DFT results

Calculations on a neutral missing Sc atom ($\mathrm{v_{Sc}}$) (next to 1 In, 7 Pd and 6 Sc) in InPd$_{5}$Sc$_{6}$ (C2/m) (24-atom supercell) with GGA-PBEsol yield a density of states within about 0.4 eV of the Fermi level of 0.714 states/eV per atom.
With r2SCAN meta-GGA, we obtain for S incorporated on the N sublattice ($\mathrm{S_{N}}$) (next to 5 Hf and 1 Zr) in ZrHf$_{5}$C$_{3}$N$_{3}$ (Amm2) (S doping level: 8.33%) a density of states within about 0.4 eV of the Fermi level of 0.211 states/eV per atom.
With HSE12s, we obtain for V2ZnN (R-3m) a density of states within about 0.4 eV of the Fermi level of 0.519 states/eV per atom.
Calculations on a neutral Ir-on-Ti antisite (site 1 of 2) in Ti5TaIr2 (P-4m2) (32-atom cell) with HSE06 hybrid DFT yield a density of states within about 0.4 eV of the Fermi level of 0.746 states/eV per atom.
With HSE06 hybrid DFT, we obtain for a neutral Ba interstitial ($\mathrm{Ba_{i}}$) in AgPd$_{3}$Ba$_{2}$Sb$_{4}$ (P-4m2) (30-atom supercell) a density of states within about 0.4 eV of the Fermi level of 0.363 states/eV per atom.
Calculations on vanadium incorporated on the Ti sublattice (next to 8 Al and 4 Ti) in Al$_{2}$InTi$_{3}$ (P4/mmm) (on 1 of 12 sublattice sites) with GGA-PBEsol yield a density of states within about 0.4 eV of the Fermi level of 0.835 states/eV per atom.
With r2SCAN meta-GGA, we obtain for Ga substituting for Pt (next to 8 Al and 4 Pt) in MnPt3Al2 (P4/mmm) (1 in 12) a density of states within about 0.4 eV of the Fermi level of 0.286 states/eV per atom, a net spin moment of the cell of 0.000 μB and a largest spin moment on one atom of 4.207 μB.
Calculations on Al$_{2}$Co$_{3}$Cu (P4/mmm) with optB86b-vdW yield a density of states within about 0.4 eV of the Fermi level of 0.943 states/eV per atom, a spin polarisation near the Fermi level of -24.90 % and a largest spin moment on one atom of 0.432 μB.
With GGA-PBEsol, we obtain for Y incorporated on the La sublattice ($\mathrm{Y_{La}}$) in Al$_{4}$Sc$_{5}$La (P4/mmm) (on 1 of 4 sublattice sites) a density of states within about 0.4 eV of the Fermi level of 0.685 states/eV per atom.
With GGA-PBEsol, we obtain for CoTa$_{3}$ (Pm-3n) a density of states within about 0.4 eV of the Fermi level of 0.775 states/eV per atom.
With HSE06 hybrid DFT, we obtain for Zr$_{2}$S$_{3}$ (P-31c) a density of states within about 0.4 eV of the Fermi level of 0.327 states/eV per atom.
Calculations on CoIrTiSc (F-43m) with DFT-LDA yield a density of states within about 0.4 eV of the Fermi level of 0.789 states/eV per atom, a spin polarisation near the Fermi level of 6.29 % and a largest spin moment on one atom of 0.598 μB.
Calculations on HfPdTe4 (P-3m1) with r2SCAN+SOC (remark: doubtful) yield a density of states within about 0.4 eV of the Fermi level of 0.393 states/eV per atom.
With TM, we obtain for Pd substituting for Al (site 2 of 2) in D022 TaAl3 (I4/mmm) (1 in 27) a density of states within about 0.4 eV of the Fermi level of 0.274 states/eV per atom.
With r2SCAN+D3(BJ)-ATM, we obtain for Pd incorporated on the Cu sublattice ($\mathrm{Pd_{Cu}}$) (site 2 of 2) in GaCu$_{3}$La$_{2}$ (Fmmm) (Pd doping level: 16.7%) a density of states within about 0.4 eV of the Fermi level of 0.728 states/eV per atom.
With GGA-PBEsol, we obtain for Sn$_{4}$AuAg$_{11}$ (Pm) (dopants close together) (remark: doubtful) a density of states within about 0.4 eV of the Fermi level of 0.288 states/eV per atom.